Hg2 S2 Se3 Te5 Zn8 (C2) / vdW-DF2 (remark: doubtful: it includes the strain energy of another functional's geometry) / enthalpy of mixing ΔH_mix from the I4̄m2 end members HgZn₄SSe₄ and HgZn₄STe₄ 9.976 meV/atom